First-principles data

SnMgF<sub>6</sub> [R-3], substitutional Sb on the Sn site (Sb<sub>Sn</sub>), 1 in every 4 substituted
functional: r²SCAN
theoretical widest gap near the Fermi level: 4.027 eV
theoretical gap between filled and empty levels: 0.574 eV

Al<sub>3</sub>CuAg [P-3m1], substitutional Pd on the Ag site (Pd<sub>Ag</sub>), 1 in every 8 substituted
functional: r²SCAN
lattice constant a: 4.223 Å
lattice constant c: 10.35 Å
mean distance from the doped site to its 11 nearest neighbours: 2.715 Å
change in volume per atom: -0.733 %

Ba2RhNi2 [R-3m]
functional: TM
remark: doubtful: it includes the strain energy of another functional's geometry
formation energy: -0.04 eV per atom

Ba4GeTeI2 [P2/m]
functional: SG4
volume: 42.3 Å³ per atom